Simulation summary

r2SCAN ΔSCF run on amorphous 2:1:1 indium-gallium-zinc oxide, defect-free, melt-quenched sample 1 (remark: such values missed their lab check; a learned potential made the glass) finished: shift of the mean ΔBE (O 1s − In 3d) from its value in crystalline In₂O₃ = -0.01 eV, shift in mean XPS binding energy difference (O 1s − Ga 2p), referenced to crystalline β-phase Ga₂O₃ = -0.31 eV, shift of the mean ΔBE (O 1s − Zn 2p) from its value in crystalline ZnO = -0.48 eV